Task: estimate the r2SCAN result for NiFeTi3Mo17S39 (P1).
Answer: bulk modulus 50 GPa

Task: estimate the r²SCAN+rVV10 result for B<sub>2</sub>AsP (Pmc2<sub>1</sub>).
Answer: net magnetic moment μ 0.00 Bohr magnetons per atom

Task: estimate the r2SCAN result for Li<sub>16</sub>Zn<sub>8</sub>Al<sub>16</sub>Se<sub>37</sub>S<sub>2</sub> (P1).
Answer: crystal density 3.70 g/cm3, decomposition energy (negative if stable) 38 meV/atom and cohesive energy 3.60 eV/atom

Task: estimate the r2SCAN result for Ta<sub>4</sub>Al<sub>4</sub>Si<sub>2</sub>C<sub>9</sub> (P-3m1).
Answer: cell volume per atom 11.0 Å3/atom

Q: What does r2SCAN give for the La<sub>2</sub>Pd<sub>3</sub>Ga<sub>2</sub>(112) surface (Cmcm)?
A: The surface energy per unit area is 0.95 J/m².

Q: What does r2SCAN give for the (111) surface of Y5Rh4Ge10 (P4/mbm)?
A: The surface energy per unit area is 1.38 J/m².

Task: estimate the r2SCAN result for Ca<sub>5</sub>Tb<sub>4</sub>Ge<sub>10</sub> (Cmmm).
Answer: crystal density 5.82 g/cm3, decomposition energy (negative if stable) 26 meV/atom and density of states at the Fermi energy 0.29 per eV per atom

Task: estimate the r2SCAN result for the (011) surface of Co4Ge3As (Pm).
Answer: surface energy per unit area 1.55 J/m²